Calculated properties

## WTiV2Si4 [No. 25]
MACE-MPA-0 (machine-learned potential) results
remark: doubtful: it relaxed to a cell whose proportions differ from the given one's by over 8%
ΔHf: -0.3 eV/atom

## Ca3ZnO4 [P4/mmm]
PBEsol results
ΔHf: -2.6 eV/atom

## WVSe4 [Cmmm]
PBE results
ΔHf: -0.3 eV/atom

## VHfCN [R3m]
PET-OMat-S (machine-learned potential) results
ΔHf: -1.0 eV/atom